Simulation summary

tetragonal (P42/nmc) Hf0.5Zr0.5O2 co-doped with La on 6.25% and Si on 3.12% of the cation sites, with compensating vacancies on 1.56% of the O sites, stress-free, one quasi-random Zr15Hf14La2SiO63 cell by DFT (PBEsol) (remark: not checked against measurements; the tetragonal cell is distorted, and is tetragonal only on average) => average high-frequency dielectric constant ε∞ 5.27
2×1-reconstructed clean Si(001) surface at +3.0% biaxial in-plane strain, reaction Si2H6(g) → Si2H5* + H* (dissociative adsorption) at the two atoms of one dimer (bare Si and bare Si), 2.51 nm² cell by RPBE//r²SCAN+rVV10 (remark: r2SCAN+rVV10 missed its lab check on barriers) => activation barrier relative to the adsorbed state 0.00 eV, saddle-point energy relative to the separated reactants 0.14 eV, reverse activation barrier Ea(rev) 1.85 eV, overall energy barrier (largest rise from any state to a later one) 0.14 eV
gas-phase electron-impact dissociative ionization In(OH) + e⁻ → In⁺ + OH + 2e⁻ by ωB97M-V//ωB97X-D3(BJ) (remark: not checked against measurements) => thermochemical threshold at 0 K 9.76 eV
CF4 on Si0.5Ge0.5(100) with Si–OH and Ge–H on every dimer, arranged on alternate sides of the row, coverage 0.82 per nm², intact by RPBE-D3//r²SCAN+rVV10 (remark: not checked against measurements; one random arrangement of the alloy) => ΔE_ads (negative means binding) -0.12 eV